compound  space group  system  method  remark  ionization potential (IP) [eV]  measured
zinc-blende gallium(III) nitride (110)  F-43m, No. 216  9.5 Å thick  r²SCAN  -  5.94  GaN (P63mc): ionisation energy 7.5 eV (p-type; sum of electron affinity and band gap)
AlGaNP (11-20)  R3m, No. 160  8.7 Å thick  PBE+D4  -  4.66  -
Bi3S2SbSe3Te  Cm, No. 8  isolated sheet, thickness of 2 layers  rev-vdW-DF2  doubtful  6.05  -
Bi2S3Sb2Te3 (010)  Cm, No. 8  4.1 Å thick  HSE06  -  5.46  -
Mg2S3Te3Zn4 (010)  Cm, No. 8  6.2 Å thick  HSE06@PBE  -  6.35  -
BC8 germanium (110)  -  H-passivated thin film, t = 9.8 Å  r²SCAN  -  4.40  -
KY2AgO4  C2/m  (010) surface, 5.1 Å film  GGA-PBE  -  3.24  -
MgTiO3 (magnesium metatitanate)  C2/m, No. 12  (001) facet, 19.1 Å thick  GGA-PBE  -  6.56  -
AgAlTe2  P3m1  (11-20) surface, 6.6 Å film  GGA-PBE  -  5.13  -
KAlMo2O8 (potassium aluminum molybdate)  P-3m1, No. 164  (10-10) facet, 9.7 Å thick  r²SCAN  -  6.61  -
InTe (indium monotelluride)  P6_3/mmc, No. 194  isolated sheet, 1 ML  PBE+D2  -  5.47  -
Si2N2O  Cmc21  (110) surface, 14.1 Å film  GGA-PBEsol  -  6.76  -